Simulation summary

- beta-PdBi₂(001) surface: r²SCAN+rVV10 E_surf 0.37 J/m2
- NaMgZnBeScSe₅ (Pm): DFT-HSE06 calculated minimum vertical gap between the valence and conduction bands 2.31 eV